First-principles data

Within PBE, a (100)-oriented surface of HfO₂ (space group #12) (12.6 Å film) is found to have a calculated band gap of 3.5 eV. In experiments on bulk HfO2 (phase not stated), the band gap is 5.8 eV (approximate value).
A sheet of InSb (space group P4/nmm) (2 layers) was studied in PBE+D3(BJ), where its work function equals 4.6 eV. Experiment gives InSb (F-43m) a work function of 4.77 eV (300 K, photoelectric emission).